Simulation summary

Within HSE06-D3(BJ)//r²SCAN+rVV10, the reaction O-[C4H12NSi]* + TiCl4 → O-TiCl3* + [C4H12NSi]Cl at a full inhibitor layer of bis(dimethylamino)dimethylsilane (bound by SiMe2(NMe2)2 + H* → SiC4H12N* + C2H7N; 2.1 per nm²) on amorphous SiO2 with 4.1 OH per nm² (1.45 nm² cell) (remark: not checked against measurements; one patch of a glass that a learned potential made; the slab has a lower form) is found to have an E_TS relative to the separated reactants of 1.03 eV, a surface reaction barrier starting from the adsorbed state of 1.68 eV, a reaction energy to the adsorbed products, relative to the separated reactants of 0.14 eV and a reaction energy from the separated reactants to the separated products of 0.02 eV.